CaCu2SiSe4 in I-42m by r2SCAN+D3(BJ)-ATM => hole effective mass (harmonic mean over directions) 0.752 m0
NaGaGeO4 in I-4 by MS1 => hole effective mass (harmonic mean over directions) 2.704 m0
BeCdZn2Te4 in P-4m2 by mTASK => hole effective mass (harmonic mean over directions) 0.296 m0
YSbO4 in Cmmm by DFT-PBEsol => hole effective mass (harmonic mean over directions) 1.925 m0, polycrystalline shear modulus in the Voigt-Reuss-Hill approximation 76.60 GPa, isotropic Young's modulus in the Voigt–Reuss–Hill (VRH) scheme 199.6 GPa, VRH Poisson's ratio 0.303, polycrystalline longitudinal elastic wave velocity vl 6.879 km s⁻¹
ZnCd2Al3Bi3Te3 in Cm by TASK => hole effective mass (harmonic mean over directions) 0.146 m0
Au2MgSiSe2Te2 in C2 by TASK => hole effective mass (harmonic mean over directions) 0.675 m0
NaLuPoTe in R3m, 1 + 1 superlattice by DFT-PBEsol => hole effective mass (harmonic mean over directions) 0.228 m0, polycrystalline shear modulus in the Voigt-Reuss-Hill approximation 19.26 GPa, isotropic Young's modulus in the Voigt–Reuss–Hill (VRH) scheme 47.96 GPa, maximum zone-centre phonon frequency ω_max of the modelled cell 152.8 cm-1, VRH Poisson's ratio 0.245, polycrystalline longitudinal elastic wave velocity vl 2.816 km s⁻¹
ordered AgGa0.5Al0.5Se2 in I-4 by MVS => hole effective mass (harmonic mean over directions) 0.575 m0
ZrPt2S5Se in P3m1 by DFT (LDA) (remark: doubtful: the gap is so narrow that the bands may be inverted) => hole effective mass (harmonic mean over directions) 0.370 m0
SrGaAlTe4 in P4/nbm by DFT-PBEsol => hole effective mass (harmonic mean over directions) 0.231 m0, polycrystalline shear modulus in the Voigt-Reuss-Hill approximation 17.03 GPa, isotropic Young's modulus in the Voigt–Reuss–Hill (VRH) scheme 42.36 GPa, elastic stiffness coefficient c11 41.97 GPa, elastic stiffness coefficient c12 18.60 GPa
Hg2Al3GaSe4 in Cm by mTASK (remark: doubtful) => hole effective mass (harmonic mean over directions) 1.526 m0
Li2AlF5 in P4/mmm by DFT-r2SCAN (remark: doubtful) => hole effective mass (harmonic mean over directions) 2.684 m0
LuBiO4 in P2/c by DFT-r2SCAN (remark: doubtful) => hole effective mass (harmonic mean over directions) 2.166 m0
ordered In0.25Al0.75P0.25Sb0.75 in R3m by DFT-HSE06 => hole effective mass (harmonic mean over directions) 0.210 m0
AuAsSe4 in P-1 by r2SCAN+D3(BJ) (remark: doubtful) => hole effective mass (harmonic mean over directions) 0.942 m0
CsRbAuBi in Ama2 by GAM (remark: doubtful) => hole effective mass (harmonic mean over directions) 1.390 m0
Y4Te3SeF4 in Cm by DFT-r2SCAN => hole effective mass (harmonic mean over directions) 0.344 m0, maximum zone-centre phonon frequency ω_max of the modelled cell 422.8 cm-1, mixing energy relative to YSeF and YTeF in the R-3m structure 6.327 meV atom⁻¹
LaBiO4 in C2/c by DFT-r2SCAN (remark: doubtful) => hole effective mass (harmonic mean over directions) 2.343 m0
AuAlSnS4 in I-4 by SCAN+rVV10 => hole effective mass (harmonic mean over directions) 0.467 m0
SrAs2SeS3 in P1 by DFT-PBEsol (remark: doubtful: it relaxed to a cell whose proportions differ from the given one's by over 8%) => hole effective mass (harmonic mean over directions) 1.096 m0, polycrystalline shear modulus in the Voigt-Reuss-Hill approximation 7.53 GPa, isotropic Young's modulus in the Voigt–Reuss–Hill (VRH) scheme 20.07 GPa, maximum zone-centre phonon frequency ω_max of the modelled cell 396.7 cm-1, mixing energy relative to SrAs2S4 and SrAs2Se4 in the P1 structure 0.027 meV atom⁻¹, VRH Poisson's ratio 0.333
Cs2NaScH6 in Fm-3m by r2SCAN+D3(BJ) => hole effective mass (harmonic mean over directions) 1.182 m0
Na2ZnGeCl6 in R3 by DFT-r2SCAN (remark: doubtful) => hole effective mass (harmonic mean over directions) 4.694 m0
NaTaOCl4 in C2 by DFT-PBEsol (remark: doubtful) => hole effective mass (harmonic mean over directions) 1.994 m0
Sn4S2SeTe in Cm by DFT-r2SCAN => hole effective mass (harmonic mean over directions) 0.114 m0, polycrystalline shear modulus in the Voigt-Reuss-Hill approximation 15.17 GPa, isotropic Young's modulus in the Voigt–Reuss–Hill (VRH) scheme 38.41 GPa, VRH Poisson's ratio 0.266, polycrystalline longitudinal elastic wave velocity vl 2.948 km s⁻¹
ordered Ba0.25Sr0.5Ca0.25S in Cmmm by DFT (LDA) => hole effective mass (harmonic mean over directions) 0.515 m0, mixing energy relative to Sr3CaS4 and Ba3CaS4 in the Cmmm structure -4.331 meV atom⁻¹
Al4Se3SCl4 in P3m1 by r2SCAN+D3(BJ) (remark: doubtful) => hole effective mass (harmonic mean over directions) 1.292 m0
Sc2InGaN4 in R-3m by DFT-r2SCAN => hole effective mass (harmonic mean over directions) 0.629 m0
ordered GaP0.2As0.8 in I-4 by DFT (LDA) => hole effective mass (harmonic mean over directions) 0.097 m0, polycrystalline shear modulus in the Voigt-Reuss-Hill approximation 48.00 GPa, isotropic Young's modulus in the Voigt–Reuss–Hill (VRH) scheme 119.2 GPa, elastic stiffness coefficient c11 131.4 GPa, elastic stiffness coefficient c12 44.41 GPa
Sc4GaN5 in I4/m by DFT (LDA) => hole effective mass (harmonic mean over directions) 0.388 m0
Gd3Na2InS6 in C2/m by DFT-r2SCAN => hole effective mass (harmonic mean over directions) 0.857 m0, polycrystalline shear modulus in the Voigt-Reuss-Hill approximation 26.44 GPa, isotropic Young's modulus in the Voigt–Reuss–Hill (VRH) scheme 66.41 GPa, maximum site-projected spin moment 7.000 Bohr magnetons, VRH Poisson's ratio 0.256, polycrystalline longitudinal elastic wave velocity vl 4.165 km s⁻¹
PbCdSe2 in Pmc21 by DFT-r2SCAN => hole effective mass (harmonic mean over directions) 0.608 m0
PSeCl in P3m1 by rVV10 => hole effective mass (harmonic mean over directions) 0.650 m0, polycrystalline shear modulus in the Voigt-Reuss-Hill approximation 20.08 GPa, isotropic Young's modulus in the Voigt–Reuss–Hill (VRH) scheme 50.87 GPa, elastic stiffness coefficient c11 93.78 GPa, elastic stiffness coefficient c12 28.90 GPa